hexagonal Ba1 Ga12 O19 (P6_3mc) was studied in r²SCAN, where its O 2p orbital occupancy per atom equals 5.0 and its band center ε_2p − E_VBM of occupied O states equals -2.43 eV.

Within r²SCAN, orthorhombic B4 Lu1 Ta1 (Immm) is found to have a Lu 5d orbital occupancy per atom of 2.4, a DOS-weighted average of E − E_F over occupied Lu 5d states of -4.75 eV, a Lu 4f orbital occupancy per atom of 13.9, a DOS-weighted average of E − E_F over occupied Lu 4f states of -4.13 eV, a Ta 5d orbital occupancy per atom of 3.8 and a DOS-weighted average of E − E_F over occupied Ta 5d states of -3.97 eV.

orthorhombic Ca3 Mg3 Zn8 (Immm) was studied in r²SCAN, where its Zn 3d orbital occupancy per atom equals 10 and its DOS-weighted average of E − E_F over occupied Zn 3d states equals -7.43 eV.

triclinic Ba2 Cu2 F12 Ni1 (P-1) was studied in r2SCAN+U, where its Ba 5p orbital occupancy per atom equals 6.0, its band center ε_5p − E_VBM of occupied Ba states equals -9.73 eV, its Cu 3d orbital occupancy per atom equals 8.7, its band center ε_3d − E_VBM of occupied Cu states equals -5.72 eV, its Ni 3d orbital occupancy per atom equals 8.1 and its band center ε_3d − E_VBM of occupied Ni states equals -1.96 eV.

Sc4Cu2Ga5 (P2/m) was studied in r²SCAN, where its Ga 4p orbital occupancy per atom equals 2.4 and its DOS-weighted average of E − E_F over occupied Ga 4p states equals -2.82 eV.

Pb3Zr2TiO9 (Cm) was studied in r²SCAN, where its Pb 6s orbital occupancy per atom equals 1.8, its band center ε_6s − E_VBM of occupied Pb states equals -5.54 eV, its Pb 6p orbital occupancy per atom equals 0.9, its band center ε_6p − E_VBM of occupied Pb states equals -3.01 eV, its Zr 4d orbital occupancy per atom equals 1.8 and its band center ε_4d − E_VBM of occupied Zr states equals -3.36 eV.

Within r²SCAN, rhombohedral Ag1 Au6 Ba2 Si1 (R-3m) is found to have a Ba 5p orbital occupancy per atom of 6.0, a DOS-weighted average of E − E_F over occupied Ba 5p states of -14.34 eV, an Ag 4d orbital occupancy per atom of 9.8, a DOS-weighted average of E − E_F over occupied Ag 4d states of -4.92 eV, an Au 5d orbital occupancy per atom of 9.7 and a DOS-weighted average of E − E_F over occupied Au 5d states of -4.76 eV.

Within r2SCAN+rVV10, monoclinic O7 Pu1 S1 Te1 (P2_1/c) is found to have a Pu 6d orbital occupancy per atom of 1.4, a band center ε_6d − E_VBM of occupied Pu states of -4.13 eV, a Pu 5f orbital occupancy per atom of 4.7, a band center ε_5f − E_VBM of occupied Pu states of -1.01 eV, a Te 5s orbital occupancy per atom of 1.3 and a band center ε_5s − E_VBM of occupied Te states of -8.05 eV.

Within r²SCAN, Ti2NiP5 (Pnma) is found to have a Ti 3d orbital occupancy per atom of 3.0, a DOS-weighted average of E − E_F over occupied Ti 3d states of -2.48 eV, a Ni 3d orbital occupancy per atom of 8.8, a DOS-weighted average of E − E_F over occupied Ni 3d states of -2.75 eV, a P 3p orbital occupancy per atom of 3.6 and a DOS-weighted average of E − E_F over occupied P 3p states of -4.35 eV.

monoclinic C5H5ClCuN3O2 (P2_1/c) was studied in r2SCAN+rVV10, where its Cu 3d orbital occupancy per atom equals 9.8, its band center ε_3d − E_VBM of occupied Cu states equals -1.05 eV, its C 2p orbital occupancy per atom equals 2.4, its band center ε_2p − E_VBM of occupied C states equals -6.58 eV, its O 2p orbital occupancy per atom equals 4.3 and its band center ε_2p − E_VBM of occupied O states equals -5.12 eV.

monoclinic As1 Cs4 H5 O16 Se3 (P2_1) was studied in r²SCAN, where its As 4p orbital occupancy per atom equals 1.3, its band center ε_4p − E_VBM of occupied As states equals -5.21 eV, its Se 4p orbital occupancy per atom equals 1.5, its band center ε_4p − E_VBM of occupied Se states equals -4.91 eV, its O 2p orbital occupancy per atom equals 4.9 and its band center ε_2p − E_VBM of occupied O states equals -2.20 eV.

Within r²SCAN, tetragonal Al1 Cu4 Ga3 Sc2 (P-4m2) is found to have a Ga 4p orbital occupancy per atom of 2.7, a DOS-weighted average of E − E_F over occupied Ga 4p states of -2.94 eV, an Al 3p orbital occupancy per atom of 2.5 and a DOS-weighted average of E − E_F over occupied Al 3p states of -3.55 eV.

Within r²SCAN, cubic Hf1 Pd2 Sc1 (Fm-3m) is found to have a Sc 3d orbital occupancy per atom of 1.7, a DOS-weighted average of E − E_F over occupied Sc 3d states of -2.57 eV, a Hf 5d orbital occupancy per atom of 2.9, a DOS-weighted average of E − E_F over occupied Hf 5d states of -2.71 eV, a Pd 4d orbital occupancy per atom of 9.2 and a DOS-weighted average of E − E_F over occupied Pd 4d states of -3.94 eV.

Within r²SCAN, orthorhombic As1 Hf1 Ni1 (Pnma) is found to have an As 4p orbital occupancy per atom of 3.8 and a DOS-weighted average of E − E_F over occupied As 4p states of -5.23 eV.

Within r²SCAN, tetragonal Co1 Pd5 Te1 (P4/mmm) is found to have a Co 3d orbital occupancy per atom of 7.4, a DOS-weighted average of E − E_F over occupied Co 3d states of -3.08 eV, a Pd 4d orbital occupancy per atom of 9.3, a DOS-weighted average of E − E_F over occupied Pd 4d states of -2.99 eV, a Te 5s orbital occupancy per atom of 1.7 and a DOS-weighted average of E − E_F over occupied Te 5s states of -12.84 eV.

Within r2SCAN+rVV10, orthorhombic La1 Sb2 Sn1 (C222_1) is found to have a Sb 5s orbital occupancy per atom of 1.6, a DOS-weighted average of E − E_F over occupied Sb 5s states of -9.21 eV, a Sb 5p orbital occupancy per atom of 3.3 and a DOS-weighted average of E − E_F over occupied Sb 5p states of -2.59 eV.

monoclinic Cr1 Sb1 Te4 (C2/m) was studied in r2SCAN+rVV10, where its Cr 3d orbital occupancy per atom equals 4.9, its DOS-weighted average of E − E_F over occupied Cr 3d states equals -2.01 eV, its Sb 5s orbital occupancy per atom equals 1.8, its DOS-weighted average of E − E_F over occupied Sb 5s states equals -9.33 eV, its Sb 5p orbital occupancy per atom equals 2.9 and its Te 5s orbital occupancy per atom equals 1.9.

Within r²SCAN, tetragonal Al2 Cu2 Y1 (I4/mmm) is found to have an Y 4d orbital occupancy per atom of 2.1, a DOS-weighted average of E − E_F over occupied Y 4d states of -2.12 eV, a Cu 3d orbital occupancy per atom of 9.7, a DOS-weighted average of E − E_F over occupied Cu 3d states of -3.51 eV, an Al 3p orbital occupancy per atom of 2.5 and a DOS-weighted average of E − E_F over occupied Al 3p states of -3.10 eV.

Within r²SCAN, NbFe2Pt9 (P4/mmm) is found to have a Nb 4d orbital occupancy per atom of 4.1, a DOS-weighted average of E − E_F over occupied Nb 4d states of -4.06 eV, a Fe 3d orbital occupancy per atom of 6.3, a DOS-weighted average of E − E_F over occupied Fe 3d states of -4.28 eV, a Pt 5d orbital occupancy per atom of 9.0 and a DOS-weighted average of E − E_F over occupied Pt 5d states of -3.81 eV.

Within r²SCAN, tetragonal Cu1 Rh1 Ti4 (P4/mmm) is found to have a Ti 3d orbital occupancy per atom of 2.9, a DOS-weighted average of E − E_F over occupied Ti 3d states of -1.51 eV, a Rh 4d orbital occupancy per atom of 8.3, a DOS-weighted average of E − E_F over occupied Rh 4d states of -3.47 eV, a Cu 3d orbital occupancy per atom of 9.7 and a DOS-weighted average of E − E_F over occupied Cu 3d states of -3.44 eV.

Within r2SCAN+rVV10, monoclinic As1 Sb3 Sn2 Zn2 (C2) is found to have a Zn 3d orbital occupancy per atom of 10, a band center ε_3d − E_VBM of occupied Zn states of -7.38 eV, a Sn 5s orbital occupancy per atom of 1.4, a band center ε_5s − E_VBM of occupied Sn states of -8.14 eV, a Sn 5p orbital occupancy per atom of 2.4 and a Sb 5s orbital occupancy per atom of 1.7.

La4Ir2Ag5 (P2/m) was studied in r²SCAN, where its Ag 4d orbital occupancy per atom equals 9.8 and its DOS-weighted average of E − E_F over occupied Ag 4d states equals -4.98 eV.

monoclinic Ca1 Cr1 La1 O6 Sn1 (Pc) was studied in r2SCAN+U, where its La 5d orbital occupancy per atom equals 1.2, its band center ε_5d − E_VBM of occupied La states equals -3.43 eV, its La 4f orbital occupancy per atom equals 0.2, its band center ε_4f − E_VBM of occupied La states equals -2.52 eV, its Cr 3d orbital occupancy per atom equals 4.1 and its band center ε_3d − E_VBM of occupied Cr states equals -2.22 eV.

Within r²SCAN, hexagonal Fe6 Ge6 Mg1 (P6/mmm) is found to have a Fe 3d orbital occupancy per atom of 6.8, a DOS-weighted average of E − E_F over occupied Fe 3d states of -2.95 eV, a Ge 4s orbital occupancy per atom of 1.5, a DOS-weighted average of E − E_F over occupied Ge 4s states of -9.36 eV, a Ge 4p orbital occupancy per atom of 3.1 and a DOS-weighted average of E − E_F over occupied Ge 4p states of -4.19 eV.